Computed values

At the r2SCAN+rVV10 level, C13H16O4 (P2_1, No. 4) shows an average atomic basin volume of carbon from Bader analysis of 8.6 Å^3, an average atomic basin volume of hydrogen from Bader analysis of 6.5 Å^3 and an average atomic basin volume of oxygen from Bader analysis of 15.6 Å^3.
According to DFT (r2SCAN), At4AuKO12 (C2, No. 5) has an average atomic basin volume of potassium from Bader analysis of 18.0 Å^3, an average atomic basin volume of gold from Bader analysis of 18.3 Å^3, an average atomic basin volume of astatine from Bader analysis of 15.9 Å^3 and an average atomic basin volume of oxygen from Bader analysis of 14.2 Å^3.
At the DFT (r2SCAN) level, As2CaZn (P4/nmm, No. 129) shows an average atomic basin volume of calcium from Bader analysis of 14.0 Å^3, an average atomic basin volume of zinc from Bader analysis of 13.8 Å^3 and an average atomic basin volume of arsenic from Bader analysis of 27.9 Å^3.
At the DFT (r2SCAN) level, Mn12Nb (I-4m2, No. 119) shows an average atomic basin volume of niobium from Bader analysis of 18.4 Å^3 and an average atomic basin volume of manganese from Bader analysis of 14.4 Å^3.
At the r2SCAN+rVV10 level, InScSe3Zn (P2_1/m, No. 11) shows an average atomic basin volume of zinc from Bader analysis of 13.3 Å^3, an average atomic basin volume of scandium from Bader analysis of 10.8 Å^3, an average atomic basin volume of indium from Bader analysis of 29.8 Å^3 and an average atomic basin volume of selenium from Bader analysis of 32.1 Å^3.
According to DFT (r2SCAN), Fe3SnTi2 (P6_3/mmc, No. 194) has an average atomic basin volume of titanium from Bader analysis of 11.8 Å^3, an average atomic basin volume of iron from Bader analysis of 15.0 Å^3 and an average atomic basin volume of tin from Bader analysis of 21.1 Å^3.
At the DFT (r2SCAN) level, YAuZn4 (Cmcm) shows an average atomic basin volume of yttrium from Bader analysis of 16.0 Å^3, an average atomic basin volume of gold from Bader analysis of 23.8 Å^3 and an average atomic basin volume of zinc from Bader analysis of 16.8 Å^3.
According to DFT (r2SCAN), CeMg2Si2-type As2BaPd2 has an average atomic basin volume of barium from Bader analysis of 26.2 Å^3, an average atomic basin volume of palladium from Bader analysis of 20.3 Å^3 and an average atomic basin volume of arsenic from Bader analysis of 22.3 Å^3.